{"formula": "Fe2MnAl", "sg": "P4mm", "xc": "r²SCAN", "formation energy from the elements [eV/atom]": -0.1}
{"formula": "Rb2LiNp3S8", "sg": "P1", "xc": "r²SCAN+rVV10", "formation energy from the elements [eV/atom]": -1.6}
{"formula": "Ti4CrGe3", "sg": "I4/mcm", "xc": "r²SCAN", "formation energy from the elements [eV/atom]": -0.6}
{"formula": "Mn₈O₁₀Cl₃", "sg": "P1", "xc": "r²SCAN+U", "formation energy from the elements [eV/atom]": -1.9}
{"formula": "Li2PoS3", "sg": "P21/c", "xc": "r²SCAN", "formation energy from the elements [eV/atom]": -0.8}
{"formula": "NaPdNp₂Se₄", "sg": "Cmcm", "xc": "r²SCAN", "formation energy from the elements [eV/atom]": -1.5}
{"formula": "EuRhGeH", "sg": "P4/nmm", "xc": "r²SCAN", "formation energy from the elements [eV/atom]": -0.8}
{"formula": "Ba3Lu2IrO9", "sg": "P-3m1", "xc": "r²SCAN", "formation energy from the elements [eV/atom]": -2.8}
{"formula": "Cs₅RuO₄F₂", "sg": "Amm2", "xc": "r²SCAN+rVV10", "formation energy from the elements [eV/atom]": -1.9}
{"formula": "Cs₂CeY₂S₆", "sg": "C2/m", "xc": "r²SCAN+rVV10", "formation energy from the elements [eV/atom]": -2.1}
{"formula": "SrCu(SO₄)₂", "sg": "P1̄", "xc": "r²SCAN", "formation energy from the elements [eV/atom]": -1.8}
{"formula": "SrPt", "sg": "P6₃/mmc", "xc": "r²SCAN", "formation energy from the elements [eV/atom]": -0.9}
{"formula": "Y₆AlSe₃", "sg": "P2₁/m", "xc": "r²SCAN+rVV10", "formation energy from the elements [eV/atom]": -1.3}
{"formula": "Ca₂Ir₂Zn₃Al", "sg": "Cm", "xc": "r²SCAN", "formation energy from the elements [eV/atom]": -0.5}
{"formula": "RbFe₂Br₆", "sg": "C2", "xc": "r²SCAN+U+rVV10", "formation energy from the elements [eV/atom]": -1.0}
{"formula": "ordered YSn₀.₅Si₀.₅", "sg": "Amm2", "xc": "r²SCAN", "formation energy from the elements [eV/atom]": -0.8}
{"formula": "C9H12N4S", "sg": "P-1", "xc": "r²SCAN+rVV10", "formation energy from the elements [eV/atom]": 0.0}
{"formula": "La₂Pd₂SnP", "sg": "P6̄m2", "xc": "r²SCAN", "formation energy from the elements [eV/atom]": -1.1}
{"formula": "BaCeMnN4", "sg": "P21/m", "xc": "r²SCAN", "formation energy from the elements [eV/atom]": -0.9}
{"formula": "Sr₂IrO₃", "sg": "Immm", "xc": "r²SCAN", "formation energy from the elements [eV/atom]": -2.2}
{"formula": "C₂₈H₁₀F₁₀", "sg": "P1̄", "xc": "r²SCAN+rVV10", "formation energy from the elements [eV/atom]": -0.3}
{"formula": "Li₂PuCl₆", "sg": "P4₂/mnm", "xc": "r²SCAN", "formation energy from the elements [eV/atom]": -2.1}
{"formula": "Rb2ZrSeS2", "sg": "Cmcm", "xc": "r²SCAN+rVV10", "formation energy from the elements [eV/atom]": -1.7}
{"formula": "Mg₅Ag₆Sn", "sg": "Cmmm", "xc": "r²SCAN", "formation energy from the elements [eV/atom]": -0.2}
{"formula": "Rb₂Cu₂ThSe₄", "sg": "C2/m", "xc": "r²SCAN+rVV10", "formation energy from the elements [eV/atom]": -1.3}
{"formula": "Sr₃Al₂Sn₂", "sg": "Immm", "xc": "r²SCAN", "formation energy from the elements [eV/atom]": -0.6}
{"formula": "Zr₃NbRu₄", "sg": "Pmmm", "xc": "r²SCAN", "formation energy from the elements [eV/atom]": -0.6}
{"formula": "Na2In2TeS6", "sg": "C2/m", "xc": "r²SCAN", "formation energy from the elements [eV/atom]": -0.8}
{"formula": "Sc₆AuZn₅", "sg": "Cmmm", "xc": "r²SCAN", "formation energy from the elements [eV/atom]": -0.5}
{"formula": "hexagonal perovskite Ba₃TmRu₂O₉", "xc": "r²SCAN", "formation energy from the elements [eV/atom]": -2.6}
{"formula": "NaTlAu₂Te₂", "sg": "P3̄m1", "xc": "r²SCAN+rVV10", "formation energy from the elements [eV/atom]": -0.4}
{"formula": "Cs₅CuPoO₂", "sg": "P4/mmm", "xc": "r²SCAN+rVV10", "formation energy from the elements [eV/atom]": -1.2}